{"compound": "bare a-HfO₂", "system": "etch step *Hf + *OH + HF(g) → *Hf-F + H2O(g) (HF turning OH into H2O; once the site has reacted with 1 HF), cell area 1.19 nm²", "method": "r2SCAN+rVV10", "remark": "one patch of a glass that a learned potential made", "product-state length of the new Hf-F bond [angstrom]": 2.14}